Simulation summary

In experiments on unstrained TiO2 (anatase, I41/amd), the electron mass is 1 m_e (smallest effective mass, slightly oxygen-deficient). With LAK, we obtain for TiO2 (Fd-3m) (+2.4% (001) biaxial strain) a CBM effective mass of 1.07 m_e.

With PBE, we obtain for MgO (Fm-3m) (-3% uniaxial strain along [111]) a CBM effective mass of 0.35 m_e.